r²SCAN+D3(BJ)-ATM predicts that Cl substituting for S in Sc4ZnS2 [P21/m] (1 in 8) (remark: doubtful: it includes the strain energy of another functional's geometry) has a substitution energy of 1.5 eV. DFT-r2SCAN gives monoclinic Ir7Rh3 [C2/m, No. 12] a density of states within about 0.2 eV of the Fermi level of 0.986 states/eV per atom. DFT-HSE06 gives the (1 0 0) face of tetragonal cesium copper tribromide (CsCuBr3) [I4/mmm, No. 139] (11.0 Å film) an ionization potential of 6.4 eV. DFT-PBEsol predicts that the (11-20) surface of CsRbLa2O4 [P-6m2] (3.7 Å film) has a surface energy of 0.5 J/m². HISS gives the (1 1 0) face of tetragonal Co2Pt [I4/mmm, No. 139] (7.4 Å film) a density of states within about 0.2 eV of the Fermi level of 0.267 states/eV per atom, a spin polarisation near the Fermi level of -27.10 % and a largest spin moment on one atom of 2.372 μB. DFT-HSE06 predicts that Rh on the Ga site (RhGa) in rhombohedral IGZO (InGaZnO4) [R3m, No. 160] (1 in 4) has a calculated widest gap near the Fermi level of 2.314 eV, a calculated gap between filled and empty levels of 2.314 eV, a net spin moment of the cell of 2 μB and a largest spin moment on one atom of 1.472 μB. As measured, undoped InGaZnO4 (R-3m) has a band gap of 3.5 eV (single crystal). EAM (force field) gives tetragonal FePt4Pd [P4/mmm, No. 123] a volume of 14 Å³ per atom. DFT (LDA) predicts that a two-dimensional structure of monoclinic InGaSe3 [P21/m, No. 11] (4 layers) has a calculated band gap of 0.9 eV. MACE-MPA-0 (machine-learned potential) predicts that a neutral Se vacancy in Bi4SeS2 [R-3m] (28-atom cell, from the pure elements) (remark: doubtful: it includes the strain energy of another functional's geometry) has a formation energy of 2.1 eV. DFT-r2SCAN gives Co4PdNi [P-6m2] a lowest optical phonon at the zone centre (negative if imaginary) of 72.50 cm⁻¹. r²SCAN+SOC predicts that rhombohedral Hf7C3 [R-3m, No. 166] has a density of states within about 0.4 eV of the Fermi level of 0.548 states/eV per atom. DFT-r2SCAN gives monoclinic TaNbMo10 [C2/m, No. 12] a density of 10.69 g/cm³, a mean distance to the nearest neighbour of 2.737 Å, a lattice constant a of 13.45 Å, a lattice constant b of 4.488 Å, a lattice constant c of 7.770 Å and a β of the conventional cell of 125.2 °. DFT-PBEsol gives tetragonal CaZrFe4Si4 [P4/mmm, No. 123] a lattice constant a of 3.862 Å and a lattice constant c of 9.451 Å. DFT-HSE06 predicts that a slab model of the (100) surface of Co2PtNi3Al6 (about 12 Å thick ({102} on the underlying tetragonal axes), with Ru for the outermost Co) has a calculated band gap of 0.0 eV. PET-OMat-S (machine-learned potential) predicts that tetragonal WPt5Cu4 [P4/mmm, No. 123] has a volume of 14 Å³ per atom. DFT-PBEsol gives C on the O site (CO) (site 2 of 8) in beta-bismuth tantalate (3.12% C) a net spin moment of the cell of 2 μB. DFT-r2SCAN gives Hf on the Nb site (HfNb) (site 3 of 3) in 4Ha-niobium diselenide (1 in 12) (remark: doubtful: it includes the strain energy of another functional's geometry) a substitution energy of -0.7 eV. DFT-HSE06 gives the (010) surface of Sc2CuGe2 [C2/m] (8.1 Å film) (remark: doubtful: it includes the strain energy of another functional's geometry) a surface energy of 1.7 J/m². DFT-HSE06 gives the (11-20) surface of Ca4La [R-3m] (7.6 Å film) (remark: doubtful: it includes the strain energy of another functional's geometry) a surface energy of 0.6 J/m². DFT-r2SCAN predicts that Ni on the Al site (NiAl) in chalcopyrite copper aluminum sulfide (1 in 8) has a net spin moment of the cell of 3 μB and a largest spin moment on one atom of 1.346 μB. DFT (LDA) gives the (1 0 0) face of monoclinic Y3Sc7 [C2/m, No. 12] (8.3 Å film) a density of states within about 0.2 eV of the Fermi level of 2.188 states/eV per atom. LAK gives a neutral F interstitial in RbBeCl3 [Cmc21] (30-atom cell, from the pure elements) (remark: doubtful: it includes the strain energy of another functional's geometry) a formation energy of -1.3 eV. DFT-r2SCAN predicts that Au8Al3 [R-3c] has a formation energy of -0.3 eV per atom. DFT-r2SCAN gives Sb on the vanadium site (Sb_V) in trirutile Ta2VO6 (1 in 4) (remark: not the ground state; doubtful: the moment doesn't fit the electron count, so bands are partly filled on this k-mesh) a net spin moment of the cell of 9.036 μB and a largest spin moment on one atom of 2.253 μB.